Simulation summary

Q: What does DFT (LDA) give for Co₄Pt in I4/m (spins 120° spiral) (remark: doubtful)?
A: The energy relative to the parallel start is 108.0 meV per Co atom.

Q: What does DFT-PBEsol give for CoPd₂ in Immm (spins up-down-up-down) (remark: doubtful)?
A: The energy relative to the parallel start is 112.9 meV per Co atom.

Task: estimate the DFT-HSE06 result for CoO (cobalt(II) oxide) in F4̄3m (spins up-up-down-down) (remark: doubtful: the result may owe much to the strain of another method's geometry).
Answer: energy relative to the parallel start -159.2 meV per Co atom

Q: What does DFT-HSE06 give for Ca₂Co₃Cd in R3̄m (spins 120° order) (remark: doubtful)?
A: The energy relative to the parallel start is 214.7 meV per Co atom.

Q: What does DFT (LDA) give for CoPd5 in Cmmm (spins up-up-down) (remark: doubtful)?
A: The energy relative to the parallel start is 117.4 meV per Co atom.

Q: What does DFT-PBEsol give for Co₂AgCu in R3̄m (spins up-down-up-down) (remark: doubtful)?
A: The energy relative to the parallel start is 177.5 meV per Co atom.

Task: estimate the DFT-r2SCAN result for Co₄CuIn in F4̄3m (spins tetrahedral) (remark: doubtful).
Answer: energy relative to the parallel start 288.8 meV per Co atom